Within r2SCAN meta-GGA, V6AuSn (space group Pm-3) is found to have a DOS at the Fermi level (SOC included) of 1.06 per eV per atom.

Within r2SCAN meta-GGA, TiPd6Hg (space group P4/mmm) is found to have a DOS at the Fermi level (SOC included) of 0.69 per eV per atom.

Within r2SCAN+rVV10, SrLaCuSe3 (space group Pnma) is found to have a minimum copper–selenium bond distance d_min of 2.44 Å, a minimum lanthanum–selenium bond distance d_min of 2.95 Å and a minimum strontium–selenium bond distance d_min of 3.15 Å.

Within r2SCAN meta-GGA, MgAu2Al (space group P4/mmm) is found to have an interband part of Im ε(ω) at a photon energy of 3 eV of 5.0 and an interband part of Im ε(ω) at a photon energy of 5 eV of 2.4.

Within r2SCAN+U, iron phosphate (space group P-1) is found to have an electric field gradient Vzz at Fe of 2.15 ×10²¹ V/m², an asymmetry parameter η of the Fe EFG tensor of 0.35, an electric field gradient Vzz at P of 1.65 ×10²¹ V/m² and an asymmetry parameter η of the P EFG tensor of 0.41.

TiFePtZn (space group F-43m) was studied in r2SCAN meta-GGA, where its magnetization M equals 0.00 μB/atom.

CeZr2GeO8 (space group I-42m) was studied in r2SCAN shifted to the HSE06 gap, where its real part of the refractive index at 589 nm with the electric field perpendicular to c equals 2.24 and its real part of the refractive index for E ∥ c at 589 nm equals 2.20.

RbPb (space group I4_1/acd) was studied in r2SCAN meta-GGA, where its E_form equals -0.37 eV atom⁻¹.

Within r2SCAN+rVV10, CuC6O4N8H4 (space group P-1) is found to have a compression modulus of 26 GPa.

Within r2SCAN meta-GGA, HfPd8In2 (space group C2/m) is found to have a PDOS(EF) of hafnium 5d orbitals per eV per atom of Hf of 0.64, a PDOS(EF) of palladium 4d orbitals per eV per atom of Pd of 0.27, a PDOS(EF) of indium 5s orbitals per eV per atom of In of 0.11 and a PDOS(EF) of indium 5p orbitals per eV per atom of In of 0.40.

Within HSE06 hybrid DFT, Li3Y2PuSe6 (space group C2/m) is found to have a calculated min. direct gap of 2.43 eV.

Within r2SCAN meta-GGA, Pd4CuAu4 (space group I4/mmm) is found to have a calculated VBM–CBM gap of 0.00 eV.

Ba3(BO3)2 (space group R-3c) was studied in r2SCAN meta-GGA, where its average Bader charge of Ba equals 1.60 e, its average Bader charge of B equals 2.39 e and its average Bader charge of O equals -1.60 e.

MnSn3(PO4)4 (space group Pm) was studied in HSE06 hybrid DFT, where its calculated min. direct gap equals 2.17 eV and its calculated fundamental gap including spin–orbit effects equals 2.16 eV.

SrCaPdAl (space group R3m) was studied in r2SCAN+rVV10, where its resistivity–mean free path product along the worst axis equals 19.5 ×10⁻¹⁶ Ω m².

C4H7CdN3O6S (space group P-1) was studied in r2SCAN+rVV10, where its calculated VBM–CBM gap equals 3.24 eV.